First-principles data

A Zn atom (bonded to 4 O; 3.77 Å from the defect) at an O vacancy holding one H (charge -1; as H on metal; the missing O was bonded to 3 In and 1 Zn; nearest metals In at 1.7 Å, Zn at 2.0 Å, In at 2.5 Å, In at 2.7 Å and In at 2.8 Å) in low-density a-InGaZnO₄ (ρ = 5.53 g/cm³) was studied in DFT (r2SCAN) (remark: not checked against measurements; a learned potential made the glass; it may ionize in a larger cell; metals trap two of the electrons, and in HSE06 such forms are almost never as stable as charge +1; without the cell's charged background, about 0.2 eV higher per unit of positive charge; with the core hole its sign may differ), where its initial-state ΔBE(Zn 1s) vs. the Zn mean in the defect-free film equals -0.07 eV and its initial-state contribution to the Zn 1s binding energy shift, referenced to the same atom with no defect present equals -0.29 eV.